YRuIrGe2 [I-4m2] / r²SCAN / field gradient Vzz (Ir): 8.04 ×10²¹ V/m² / field gradient's asymmetry (Ir): 0.00 / quadrupole coupling size (Ir): 159 MHz / highest NQR line (Ir): 79.3 MHz